amorphous ternary oxide containing indium and gallium in a mole ratio of 1 to 2, O atom (bonded to 1 In and 2 Ga at 1.80 to 2.08 Å), non-defective cell, melt-quench realization 7 by r2SCAN with semicore states (remark: such values missed their lab check; a learned potential made the glass) → nuclear quadrupole coupling constant C_Q of ¹⁷O 4.94 MHz
pristine Si0.5Ge0.5(100) with buckled dimers in a p(2×2) arrangement, surface Si atom (bonded to 2 Si and Ge, and to O of the adsorbate; 0.6 Å below the adsorbate-free surface's top heavy atom) beside intact adsorbed acetylacetone (enol), 0.82 nm⁻² coverage by r2SCAN on r2SCAN+rVV10 geometries (remark: one random arrangement of the alloy) → Q_Bader of Si (ground state) 0.73 e, Bader charge on Si in the core-hole state, including the charge of the hole -0.12 e
RuCp2 adsorbed on Al-terminated RuAl(100) precovered with 2.5 (Cp) per nm², supercell area of 1.61 nm² by rev-vdW-DF2 → q_Bader(ads) -0.02 e, adsorbate-induced work function change -0.25 eV, harmonic ν_max of the adsorbate 3153 cm^-1
Ge(100)-2×1 surface saturated with H–Ge–Ge–OH dimers, all oriented the same way within a row, N atom (in C4H12NSi; bonded to 2 C and Si; accepting an H bond from O) of the adsorbed product of the step O-H* + SiH2(NEt2)2 → O-SiH2(NEt2)* + HNEt2, 0.78 nm⁻² coverage by HSE06 ΔSCF on r2SCAN+rVV10 geometries (remark: not checked against measurements; the product may have lower forms) → N 1s core-level BE shift referenced to N bonded to 2 C and Si in the isolated BDEAS precursor -0.26 eV